First-principles data

| Crystal | System | Theory | Remark | Result |
|---|---|---|---|---|
| layer of adsorbed CHC on N-terminated ε-TaN(101̄1) | slab cell with a surface area of 1.12 nm² | rev-vdW-DF2 | - | work function (0.9 per nm²) 4.38 eV; mean Bader charge per adsorbate (0.9 per nm²) -1.50 e; work function (2.7 per nm²) 4.58 eV; mean Bader charge per adsorbate (2.7 per nm²) -1.35 e; work function (3.6 per nm²) 4.56 eV; mean Bader charge per adsorbate (3.6 per nm²) -1.36 e |
| amorphous SiO₂ with a surface Si-CH₃ density of 4.1 nm⁻² | surface Si atom (bonded to 3 O, and to O of the adsorbate; 1.1 Å below the adsorbate-free surface's top heavy atom) beside reacted acetylacetone (enol) (turned into C6H11O2 (with CH3 from the slab, on Si)), surface concentration Γ = 0.69 nm⁻² | PBEsol ΔSCF on r2SCAN+rVV10 geometries | its lab check passed, but had no case like this; one small patch, and a learned potential made the glass; other products may be lower | core-level Si 2p3/2 binding energy (from the vacuum level of the adsorbate-free surface, calibrated to one measured line) 107.71 eV; core-level Si 2p3/2 binding-energy shift (relative to the substrate's own line) -0.12 eV |
| initially unpassivated silicon (111), 2×2 adatom model with rest atoms, after adsorbing 10.4 hydrogen atoms per nm² | removal of one surface atom as SiH2(g), 1.53 nm² slab cell | HSE06//r2SCAN+rVV10 | not checked against measurements; a rebuilt layer, which a real surface needn't reach; an upper bound | removal energy (at the easiest site found, with any ligands taken from the surface) 2.73 eV |
| 4H-SiC | Si vacancy next to a Ti-on-Si substitution (V_Si–Ti_Si), 4H polytype, charge -2, spin 1, on the hexagonal site of Si and the quasi-cubic site of Si, about Cs symmetry, nucleus: Si with 4 C at 1.83 to 1.91 Å, 1.83 Å from the atom with the most spin, mean of 2 alike, the 3rd highest in isotropic coupling's size of 3 such | PBEsol on HSE06 geometries | the isotropic part lacks core polarization | isotropic ²⁹Si hyperfine coupling a 8.06 MHz; axial ²⁹Si hyperfine coupling b (A∥ = a + 2b) -0.45 MHz |
| fragmentation of gaseous Si(SiH₃)Cl₂⁺ to Si(SiH₃)Cl⁺ and a neutral Cl atom | - | ωB97M-V//ωB97X-D3(BJ) | not checked against measurements | dissociation energy at 0 K 4.46 eV |
| gaseous Ga(tBu)2 | name: bis(tert-butyl)gallium | ωB97M-V//ωB97X-D3(BJ) | - | Ga 4p share of the orbital emptied by vertical ionization 46 %; C 2p share of the orbital emptied by vertical ionization 23 %; Ga 4s share of the orbital emptied by vertical ionization 17 %; H 1s share of the orbital emptied by vertical ionization 6 %; share of the orbital emptied by vertical ionization that lies outside the free atoms' occupied shells 6 %; root-mean-square radius of the orbital emptied by vertical ionization 2.1 Å |
| clean Ru(0001) vs. amorphous SiO₂ with 4.1 OH/nm² | initial uptake of bis(2,4-dimethylpentadienyl)ruthenium after the inhibitor acetylacetone (enol) (100 Pa; a full layer wherever it stays), precursor partial pressure 10 Pa | transition-state theory on optB88-vdW//r2SCAN+rVV10 (no better than guessing on published processes) | r2SCAN+rVV10 missed its lab check on sticking probabilities; first steps on ideal surfaces, not a film's selectivity; one patch of a glass that a learned potential made; the slab has a lower form; this approach missed its lab check on selectivity; uptake on Ru(0001) may be too high; uptake on SiO2 is rough | log10 of the uptake rate on Ru(0001) over that on SiO2 (250 °C) -2.2; log10 of the uptake rate on Ru(0001) over that on SiO2 (350 °C) -2.4 |
| parallel-plate capacitor of wurtzite-type AlN(0001) with both Al(111) plates grounded | ferroelectric: 8 cation layers, single domain, electrodes: FCC Al strained to the ferroelectric, interfaces: abrupt | r2SCAN+rVV10 | not checked against measurements | mean out-of-plane polar cation-anion offset in the bulk 0.59 Å |
| AlH(CH3) adsorbed on Al-terminated θ-CuAl2(001) precovered with 15.7 Al per nm² | slab cell with a surface area of 1.46 nm² | rev-vdW-DF2 | this method missed its lab check on clean surfaces | formation energy (against Al(s) and CH4(g)) 0.17 eV; change in adsorption energy from the clean surface (positive if weaker) 0.17 eV |
| a-InGaZnO₄ cooled at a rate of 3 × 10¹² K/s | O atom (bonded to 3 In and 1 Ga; 3.94 Å from the defect) at interstitial H (charge +1; as a hydroxyl; nearest metals Ga at 2.3 Å, In at 2.5 Å, In at 2.8 Å, In at 3.1 Å and Zn at 3.2 Å) | HSE06 on r2SCAN geometries | such values missed their lab check; a learned potential made the glass | quadrupole coupling C_Q of ¹⁷O 3.01 MHz |
| SiClI* -> SiCl* + I* on IrSi(011) with Si termination, in the b < a < c setting | - | RPBE//rev-vdW-DF2 | not checked against measurements | reaction energy (each species adsorbed separately) -0.15 eV |
| loss of one H atom from adsorbed CH₃CN to the Cu(111) surface, leaving CH₂CN* and H* | - | RPBE//rev-vdW-DF2 | - | activation barrier from the adsorbed reactant 1.55 eV; energy of the transition state relative to the gas-phase reactant 1.63 eV |